Calculated properties

[HSE] Cs2K2O4Os (C2/m): theoretical least direct gap = 2.01 eV
[HSE] BiInS2Te (P2_1/m): theoretical least direct gap = 1.88 eV, theoretical band gap with spin-orbit coupling = 1.46 eV, theoretical least direct gap with spin-orbit coupling = 1.55 eV
[HSE] Cl6H8MoN2 (C2/m): theoretical least direct gap = 1.43 eV
[HSE] Nd3Si2S8I (C2/c) (remark: 4f levels left out): theoretical least direct gap = 3.52 eV, theoretical band gap with spin-orbit coupling = 3.42 eV, theoretical least direct gap with spin-orbit coupling = 3.44 eV
[r²SCAN] CuHg2O6Te (C2/m): theoretical least direct gap = 0.45 eV, theoretical band gap with spin-orbit coupling = 0.44 eV
[HSE] B2Cd2O5 (P-1): theoretical least direct gap = 4.38 eV, theoretical band gap with spin-orbit coupling = 4.36 eV
[HSE] Bi2CrS4 (C2/m): theoretical least direct gap = 0.83 eV
[HSE] AlGaSeTe3Zn (P1): theoretical least direct gap = 2.45 eV, theoretical band gap with spin-orbit coupling = 1.90 eV, theoretical least direct gap with spin-orbit coupling = 2.20 eV
[HSE] Ga2O5Zn2 (R3m): theoretical least direct gap = 3.01 eV, theoretical band gap with spin-orbit coupling = 2.99 eV
[r²SCAN] BaCu2F8 (C2): theoretical least direct gap = 1.67 eV
[HSE] C13H19N3S2 (P-1): theoretical least direct gap = 2.72 eV, theoretical band gap with spin-orbit coupling = 2.65 eV
[HSE] CrS3Ti (R-3): theoretical least direct gap = 1.06 eV
[HSE] C13H9ClF5N (Pc): theoretical least direct gap = 5.33 eV, theoretical band gap with spin-orbit coupling = 5.28 eV
[HSE] BaBr8K6 (Fm-3m): theoretical least direct gap = 5.76 eV, theoretical band gap with spin-orbit coupling = 5.58 eV, theoretical least direct gap with spin-orbit coupling = 5.58 eV
[r²SCAN+rVV10] C22H42Cl4N4Pd (C2/m): theoretical least direct gap = 2.23 eV
[HSE] AgCl6MnNa (C2): theoretical least direct gap = 1.55 eV